DFT results

Task: estimate the DFT (PBEsol) result for TiAu₄ in #87 (under biaxial strain of -2% in the (001) plane).
Answer: calculated VBM–CBM gap 0.00 eV

Q: What does DFT-LDA give for Al₃B₃N₅P in #8?
A: The heat of formation is -0.86 eV per atom.